Computed values

When an isolated neutral Fe–Ag atom pair (collision: head-on, energy: CM frame, electronic state: lowest found) is calculated with scalar-relativistic r²SCAN (remark: not checked against measurements), the internuclear separation at closest approach for E = 1 eV is 1.897 angstrom, the internuclear separation at closest approach for E = 3 eV is 1.774 angstrom, the internuclear separation at closest approach for E = 10 eV is 1.564 angstrom, the internuclear separation at closest approach for E = 30 eV is 1.330 angstrom, the internuclear separation at closest approach for E = 100 eV is 1.056 angstrom and the internuclear separation at closest approach for E = 300 eV is 0.820 angstrom.

When an isolated neutral Pd–Bi atom pair (collision: head-on, energy: CM frame, electronic state: lowest found) is calculated with scalar-relativistic MP2 (remark: not checked against measurements; lacks spin-orbit coupling, which matters here), the internuclear separation at closest approach for E = 1 eV is 2.000 angstrom, the internuclear separation at closest approach for E = 3 eV is 1.905 angstrom, the internuclear separation at closest approach for E = 10 eV is 1.741 angstrom, the internuclear separation at closest approach for E = 30 eV is 1.535 angstrom and the internuclear separation at closest approach for E = 100 eV is 1.273 angstrom.

When an isolated pair of neutral Na and Ar atoms (lowest electronic state found, head-on collision, by centre-of-mass energy) is calculated with scalar-relativistic ωB97M-V (remark: not checked against measurements), the internuclear separation at closest approach for E = 1000 eV is 0.3935 angstrom and the internuclear separation at closest approach for E = 3000 eV is 0.2386 angstrom.

When an isolated neutral B–Ti atom pair (collision: head-on, energy: CM frame, electronic state: lowest found) is calculated with scalar-relativistic MP2 (remark: not checked against measurements), the internuclear separation at closest approach for E = 1 eV is 1.383 angstrom, the internuclear separation at closest approach for E = 3 eV is 1.268 angstrom, the internuclear separation at closest approach for E = 10 eV is 1.102 angstrom, the internuclear separation at closest approach for E = 100 eV is 0.699 angstrom, the internuclear separation at closest approach for E = 300 eV is 0.4956 angstrom and the internuclear separation at closest approach for E = 1000 eV is 0.3065 angstrom.

We ran scalar-relativistic LDA on an isolated pair of neutral Na and Ti atoms (lowest electronic state found, head-on collision, by centre-of-mass energy) (remark: not checked against measurements) and found that its internuclear separation at closest approach for E = 1 eV is 1.896 angstrom, its internuclear separation at closest approach for E = 3 eV is 1.677 angstrom, its internuclear separation at closest approach for E = 10 eV is 1.401 angstrom, its internuclear separation at closest approach for E = 30 eV is 1.150 angstrom, its internuclear separation at closest approach for E = 100 eV is 0.852 angstrom and its internuclear separation at closest approach for E = 300 eV is 0.604 angstrom.

When an isolated neutral He–As atom pair (collision: head-on, energy: CM frame, electronic state: lowest found) is calculated with scalar-relativistic LDA (remark: not checked against measurements), the internuclear separation at closest approach for E = 1000 eV is 0.2315 angstrom and the internuclear separation at closest approach for E = 3000 eV is 0.1318 angstrom.

We ran scalar-relativistic MP2 on an isolated neutral Kr–Lu atom pair (collision: head-on, energy: CM frame, electronic state: lowest found) (remark: not checked against measurements) and found that its internuclear separation at closest approach for E = 1000 eV is 0.678 angstrom.

We ran scalar-relativistic LDA on an isolated neutral Co–As atom pair (collision: head-on, energy: CM frame, electronic state: lowest found) (remark: not checked against measurements) and found that its internuclear separation at closest approach for E = 1000 eV is 0.554 angstrom and its internuclear separation at closest approach for E = 3000 eV is 0.3889 angstrom.

When an isolated neutral Sr–Cd atom pair (collision: head-on, energy: CM frame, electronic state: lowest found) is calculated with scalar-relativistic r²SCAN (remark: not checked against measurements), the internuclear separation at closest approach for E = 1 eV is 2.678 angstrom, the internuclear separation at closest approach for E = 3 eV is 2.266 angstrom, the internuclear separation at closest approach for E = 10 eV is 1.844 angstrom, the internuclear separation at closest approach for E = 30 eV is 1.503 angstrom, the internuclear separation at closest approach for E = 100 eV is 1.179 angstrom and the internuclear separation at closest approach for E = 300 eV is 0.925 angstrom.

We ran scalar-relativistic r²SCAN on an isolated neutral P–I atom pair (collision: head-on, energy: CM frame, electronic state: lowest found) (remark: not checked against measurements) and found that its internuclear separation at closest approach for E = 1000 eV is 0.573 angstrom and its internuclear separation at closest approach for E = 3000 eV is 0.3843 angstrom.

We ran scalar-relativistic MP2 on an isolated neutral Cu–In atom pair (collision: head-on, energy: CM frame, electronic state: lowest found) (remark: not checked against measurements) and found that its internuclear separation at closest approach for E = 1 eV is 1.864 angstrom, its internuclear separation at closest approach for E = 3 eV is 1.765 angstrom, its internuclear separation at closest approach for E = 10 eV is 1.580 angstrom, its internuclear separation at closest approach for E = 30 eV is 1.359 angstrom and its internuclear separation at closest approach for E = 300 eV is 0.862 angstrom.

We ran scalar-relativistic r²SCAN on an isolated pair of neutral W and Os atoms (lowest electronic state found, head-on collision, by centre-of-mass energy) (remark: not checked against measurements; lacks spin-orbit coupling, which matters here) and found that its internuclear separation at closest approach for E = 1 eV is 1.695 angstrom, its internuclear separation at closest approach for E = 3 eV is 1.654 angstrom, its internuclear separation at closest approach for E = 10 eV is 1.555 angstrom, its internuclear separation at closest approach for E = 30 eV is 1.406 angstrom and its internuclear separation at closest approach for E = 100 eV is 1.195 angstrom.

We ran scalar-relativistic r²SCAN on an isolated neutral Se–Br atom pair (collision: head-on, energy: CM frame, electronic state: lowest found) (remark: not checked against measurements) and found that its internuclear separation at closest approach for E = 1 eV is 1.803 angstrom, its internuclear separation at closest approach for E = 3 eV is 1.725 angstrom, its internuclear separation at closest approach for E = 10 eV is 1.570 angstrom, its internuclear separation at closest approach for E = 30 eV is 1.362 angstrom, its internuclear separation at closest approach for E = 100 eV is 1.087 angstrom and its internuclear separation at closest approach for E = 300 eV is 0.834 angstrom.

When an isolated neutral Mg–I atom pair (collision: head-on, energy: CM frame, electronic state: lowest found) is calculated with scalar-relativistic ωB97M-V (remark: not checked against measurements), the internuclear separation at closest approach for E = 1 eV is 1.977 angstrom, the internuclear separation at closest approach for E = 3 eV is 1.864 angstrom, the internuclear separation at closest approach for E = 10 eV is 1.642 angstrom, the internuclear separation at closest approach for E = 30 eV is 1.357 angstrom, the internuclear separation at closest approach for E = 100 eV is 1.029 angstrom and the internuclear separation at closest approach for E = 300 eV is 0.783 angstrom.

When an isolated neutral Cr–Fe atom pair (collision: head-on, energy: CM frame, electronic state: lowest found) is calculated with scalar-relativistic ωB97M-V (remark: not checked against measurements), the internuclear separation at closest approach for E = 1 eV is 1.812 angstrom, the internuclear separation at closest approach for E = 3 eV is 1.569 angstrom, the internuclear separation at closest approach for E = 10 eV is 1.281 angstrom, the internuclear separation at closest approach for E = 30 eV is 1.100 angstrom, the internuclear separation at closest approach for E = 100 eV is 0.887 angstrom and the internuclear separation at closest approach for E = 300 eV is 0.692 angstrom.

When an isolated neutral Fe–Ir atom pair (collision: head-on, energy: CM frame, electronic state: lowest found) is calculated with scalar-relativistic CCSD(T) (remark: not checked against measurements; lacks spin-orbit coupling, which matters here), the internuclear separation at closest approach for E = 1 eV is 1.732 angstrom, the internuclear separation at closest approach for E = 3 eV is 1.649 angstrom, the internuclear separation at closest approach for E = 10 eV is 1.494 angstrom, the internuclear separation at closest approach for E = 30 eV is 1.289 angstrom and the internuclear separation at closest approach for E = 100 eV is 1.064 angstrom.

We ran scalar-relativistic MP2 on a pair of neutral Al atoms in vacuum (collision: head-on, energy: CM frame, electronic state: lowest found) (remark: not checked against measurements) and found that its internuclear separation at closest approach for E = 1000 eV is 0.3669 angstrom and its internuclear separation at closest approach for E = 3000 eV is 0.2257 angstrom.

When an isolated pair of neutral F and Mn atoms (lowest electronic state found, head-on collision, by centre-of-mass energy) is calculated with scalar-relativistic ωB97M-V (remark: not checked against measurements), the internuclear separation at closest approach for E = 1000 eV is 0.390 angstrom and the internuclear separation at closest approach for E = 3000 eV is 0.2425 angstrom.

When an isolated neutral Ag–Ir atom pair (collision: head-on, energy: CM frame, electronic state: lowest found) is calculated with scalar-relativistic ωB97M-V (remark: not checked against measurements), the internuclear separation at closest approach for E = 300 eV is 0.975 angstrom, the internuclear separation at closest approach for E = 1000 eV is 0.740 angstrom and the internuclear separation at closest approach for E = 3000 eV is 0.545 angstrom.

We ran scalar-relativistic r²SCAN on an isolated pair of neutral Al and W atoms (lowest electronic state found, head-on collision, by centre-of-mass energy) (remark: not checked against measurements; lacks spin-orbit coupling, which matters here) and found that its internuclear separation at closest approach for E = 1 eV is 1.916 angstrom, its internuclear separation at closest approach for E = 3 eV is 1.794 angstrom, its internuclear separation at closest approach for E = 10 eV is 1.564 angstrom, its internuclear separation at closest approach for E = 30 eV is 1.306 angstrom and its internuclear separation at closest approach for E = 100 eV is 1.031 angstrom.

We ran scalar-relativistic Hartree-Fock on an isolated neutral Tc–Pb atom pair (collision: head-on, energy: CM frame, electronic state: lowest found) (remark: not checked against measurements) and found that its internuclear separation at closest approach for E = 300 eV is 1.000 angstrom, its internuclear separation at closest approach for E = 1000 eV is 0.749 angstrom and its internuclear separation at closest approach for E = 3000 eV is 0.548 angstrom.

When an isolated neutral Na–Ga atom pair (collision: head-on, energy: CM frame, electronic state: lowest found) is calculated with scalar-relativistic r²SCAN (remark: not checked against measurements), the internuclear separation at closest approach for E = 1 eV is 2.045 angstrom, the internuclear separation at closest approach for E = 3 eV is 1.776 angstrom, the internuclear separation at closest approach for E = 10 eV is 1.421 angstrom, the internuclear separation at closest approach for E = 30 eV is 1.133 angstrom, the internuclear separation at closest approach for E = 100 eV is 0.876 angstrom and the internuclear separation at closest approach for E = 300 eV is 0.656 angstrom.

We ran scalar-relativistic CCSD(T) on an isolated pair of neutral Si and Cl atoms (lowest electronic state found, head-on collision, by centre-of-mass energy) (remark: not checked against measurements) and found that its internuclear separation at closest approach for E = 1 eV is 1.549 angstrom, its internuclear separation at closest approach for E = 3 eV is 1.493 angstrom, its internuclear separation at closest approach for E = 10 eV is 1.365 angstrom, its internuclear separation at closest approach for E = 30 eV is 1.180 angstrom, its internuclear separation at closest approach for E = 100 eV is 0.905 angstrom and its internuclear separation at closest approach for E = 300 eV is 0.636 angstrom.

We ran scalar-relativistic PBE0 on a pair of neutral Zn atoms in vacuum (collision: head-on, energy: CM frame, electronic state: lowest found) (remark: not checked against measurements) and found that its internuclear separation at closest approach for E = 1 eV is 2.133 angstrom, its internuclear separation at closest approach for E = 3 eV is 1.847 angstrom, its internuclear separation at closest approach for E = 10 eV is 1.535 angstrom, its internuclear separation at closest approach for E = 30 eV is 1.266 angstrom, its internuclear separation at closest approach for E = 100 eV is 1.005 angstrom and its internuclear separation at closest approach for E = 300 eV is 0.780 angstrom.